DFT (r2SCAN) predicts that one impact of a neutral 25 eV Xe atom on freestanding monolayer h-BN (incident along the normal, on a line that passes 0.71 Å from B at the top and 0.73 Å from N at the top, slab at 0 K, at the moment of the greatest force on the projectile) (remark: not checked against measurements; one trajectory, not a mean) has a potential energy with respect to the substrate at rest and the projectile at infinite separation of 8.06 eV.
optB88-vdW//rev-vdW-DF2 gives the reaction Ni(CH2CHCH2)(Cp)* → Ni(Cp)* + CH2CHCH2* on Ni/Si-terminated NiSi(010) (axes b < a < c) (remark: the same calculation in rev-vdW-DF2 missed its lab check) a forward barrier E_a,fwd, referenced to the adsorbed reactant of 0.02 eV and a transition-state energy relative to the gas-phase reactant of -2.55 eV.
HSE06 on r²SCAN geometries predicts that a Zn atom (bonded to 4 O; 3.78 Å from the defect) at an O vacancy (charge +2; the missing O was bonded to 1 In and 3 Zn; nearest metals Zn at 2.0 Å, Zn at 2.2 Å, Zn at 2.5 Å, In at 2.6 Å and In at 3.3 Å) in amorphous oxide of In and Zn in the atomic ratio 1:5 (remark: such values missed their lab check; a learned potential made the glass; the sign means little, as η is near 1) has a nuclear quadrupole coupling constant C_Q of ⁶⁷Zn of -20.3 MHz.
binary-encounter-Bethe (BEB) theory on Hartree-Fock orbitals with an ωB97M-V threshold predicts that gaseous PH(NEtMe)2 (name: bis(ethylmethylamino)phosphine) (remark: not checked against measurements) has an incident electron energy at maximum ionization cross section of 74 eV.
RPBE at r²SCAN's lattice gives substitutional nitrogen on the oxygen site (NO) in hafnium oxide (space group Pca2_1) (charge +3, at a 3-fold site of O, C1 symmetry, local vibrational mode: the highest of 2, mainly a stretch of O-N) (remark: its lab check passed, but had no case like this) a harmonic vibrational frequency of 908 cm^-1.
HSE06 on r²SCAN geometries gives an O atom (bonded to 1 In and 2 Ga; 3.71 Å from the defect) at interstitial H (charge +1; as a hydroxyl; nearest metals Ga at 2.4 Å, In at 2.8 Å, Ga at 2.8 Å, In at 3.0 Å and Ga at 3.1 Å) in amorphous oxide of In and Ga in the atomic ratio 1:2 (remark: such values missed their lab check; a learned potential made the glass) a ¹⁷O C_Q of 5.88 MHz.
DFT (r2SCAN) predicts that an O atom (bonded to 2 Ga and 1 Zn; 2.81 Å from the defect) at interstitial H (charge -1; as H on metal; nearest metals Ga at 1.5 Å, Zn at 2.1 Å, Ga at 2.5 Å, Ga at 2.8 Å and Ga at 2.9 Å) in amorphous oxide of Ga and Zn in the atomic ratio 5:1 (remark: such values missed their lab check; a learned potential made the glass; usually not the lowest form at this charge) has a ¹⁷O C_Q of 5.96 MHz and an EFG asymmetry parameter η of 0.10.
DFT-PBEsol predicts that the band of the O-H stretch of weakly hydrogen-bonded OH bonded to Si (the lower in wavenumber of 2 such; 2 modes per cell) at the reacting site before the step O-H* + SiMe3(OEt) → O-SiMe2(OEt)* + CH4 on Q³ α-cristobalite SiO2(101) surface (4.9 SiOH nm⁻²) (1.6 nm² supercell) (remark: not checked against measurements) has an IR intensity per cell with the field normal to the surface of 29 km/mol.
DFT (r2SCAN) predicts that Na migration by the vacancy mechanism in RuSi (space group Pm-3m) (on Si's site, paired with a vacancy of Si) (remark: this method missed its lab check; may not be converged with the cell's size) has a Q at fixed vacancy concentration of 2.76 eV.
r²SCAN with HSE06 band edges predicts that Se on O's site in rutile GeO2 (space group P42/mnm) (remark: the host's gap may be too narrow) has a (0/+) CTL above the VBM of 1.87 eV and a (0/+) CTL below the CBM of 1.88 eV.
DFT (r2SCAN) predicts that a Zn atom (bonded to 3 O; 2.42 Å from the defect) at interstitial H (charge -1; as a hydroxyl; nearest metals Zn at 2.3 Å, Zn at 2.3 Å, Zn at 2.4 Å, Zn at 2.4 Å and Zn at 2.5 Å) in amorphous oxide of Ga and Zn in the atomic ratio 1:5 (remark: such values missed their lab check; a learned potential made the glass; it may ionize in a larger cell; metals trap two of the electrons, and in HSE06 such forms are almost never as stable as charge +1; includes a lasting rearrangement of the glass) has a nuclear quadrupole coupling constant C_Q of ⁶⁷Zn of -22.3 MHz and an EFG asymmetry parameter η of 0.46.
HSE06 on r²SCAN geometries predicts that an O atom (bonded to 2 In and 2 Zn; 3.58 Å from the defect) at an O vacancy holding two H (charge +2; as one H on metal and a hydroxyl; the missing O was bonded to 2 In and 2 Zn; nearest metals In at 1.9 Å, Zn at 2.1 Å, Zn at 2.2 Å, In at 2.6 Å and Zn at 3.7 Å) in amorphous In-Ga-Zn-O (In:Ga:Zn = 5:1:3) (remark: such values missed their lab check; a learned potential made the glass) has a ¹⁷O C_Q of 3.02 MHz.